intermetallic La2GdNi6 (space group I41/amd) by r2SCAN → bulk modulus B 115 GPa
cesium manganese fluoride (Cs3MnF5) (space group P63/mcm) by r2SCAN+U → formation energy -2.83 eV/atom
iron(II) titanate (space group R3c) by r2SCAN → maximum spin polarization of the current over all directions 0.0 %, largest altermagnetic band splitting 0.00 eV, average altermagnetic spin splitting 0.000 eV
scandium beryllium silicide (ScBeSi) (space group I41md) by r2SCAN → modulus of elasticity in shear 85 GPa, modulus of elasticity 200 GPa